DFT results

crystal & symmetry & case & functional & density of states within about 0.4 eV of the Fermi level [states/eV per atom] \\
\hline
NbIr & Pmma & Mo substituting for Nb (site 2 of 2), 1 in 12 & OFR2 & 0.825 \\